Calculated properties

At the PBE+U level, TaNb2VO10 (Pm) shows a hole effective mass (harmonic mean over directions) of 2.201 m0.
According to PBE+D3(BJ), Ge2SiN4 (Cc) (-0.5% biaxial strain in the (001) plane) (remark: doubtful) has a hole effective mass (harmonic mean over directions) of 1.422 m0.
According to PBE+D3(BJ), Sb2S3 (C2/m) (-4.5% uniaxial strain along [100]) (remark: doubtful) has a hole effective mass (harmonic mean over directions) of 0.305 m0.
At the PBEsol level, RbBiF4 (R-3m) shows a hole effective mass (harmonic mean over directions) of 2.717 m0.
At the r2SCAN level, Sc3Si2N3O4 (I-4m2) (remark: doubtful) shows a hole effective mass (harmonic mean over directions) of 1.101 m0.
According to PBE+D3(BJ), In2SeS (P-3m1) has a hole effective mass (harmonic mean over directions) of 0.187 m0.
According to PBEsol, In2GaYN4 (Pm) has a hole effective mass (harmonic mean over directions) of 1.926 m0.
According to r2SCAN, AgCuCl2 (P3m1) (+2.4% biaxial strain in the (0001) plane) has a hole effective mass (harmonic mean over directions) of 1.182 m0.
According to revPBE, Hf3TiO8 (P-4m2) (on the lattice of Hf3ZrO8) has a hole effective mass (harmonic mean over directions) of 1.581 m0.
At the PBEsol level, Cd3Zn2S3Se2 (Cm) shows a hole effective mass (harmonic mean over directions) of 0.254 m0.
At the revPBE level, Zn6S5Te (P3m1) (remark: doubtful: the gap is so narrow that the bands may be inverted) shows a hole effective mass (harmonic mean over directions) of 0.299 m0.
At the PBE level, Pb4Zn2SeTe5 (Pm) (-1% uniaxial strain along [100]) (remark: doubtful) shows a hole effective mass (harmonic mean over directions) of 0.505 m0.
At the PBEsol level, Ba2YInSe5 (Cmc21) (+1% biaxial strain in the (001) plane) shows a hole effective mass (harmonic mean over directions) of 0.457 m0, an E_strain of 1.049 meV per atom and a half-trace of the in-plane stress tensor (compression negative) of 0.605 GPa.
At the r2SCAN+D4 level, In3GaSe4 (Pm) (-1.2% uniaxial strain along [100]) shows a hole effective mass (harmonic mean over directions) of 0.214 m0.
According to r2SCAN, AgCu3O2 (Cmce) (-2% biaxial strain in the (001) plane) has a hole effective mass (harmonic mean over directions) of 0.530 m0, an E_strain of 1.765 meV per atom and a half-trace of the in-plane stress tensor (compression negative) of -0.962 GPa.
According to PBE, Pb2HfZrO6 (P4/mmm) (remark: doubtful) has a hole effective mass (harmonic mean over directions) of 0.460 m0.